{"formula": "α-quartz GeO2", "sg": "P3221", "case": "(0001) surface, 5.7 Å film", "xc": "PBEsol", "valence band maximum below the vacuum level [eV]": 8.14}